[PBEsol] ordered Cd0.5Zn0.5Te in R3m, no. 160, -1% biaxial strain in the (0001) plane: lattice parameter along the a axis = 4.377 Å, unit-cell edge length c = 21.96 Å, ρ = 5.921 g/cm^3, mean nearest-neighbour (NN) spacing = 2.662 Å, minimum first-shell coordination distance d_min of Cd = 2.755 Å, distance from cadmium to the furthest atom in its first coordination sphere = 2.784 Å
[HSE06] Na2SnBrI3 in I4mm, at 3 GPa: lattice parameter along the a axis = 5.909 Å, unit-cell edge length c = 14.85 Å, ρ = 4.005 g/cm^3, mean nearest-neighbour (NN) spacing = 2.800 Å, minimum first-shell coordination distance d_min of Sn = 2.750 Å, distance from tin to the furthest atom in its first coordination sphere = 3.057 Å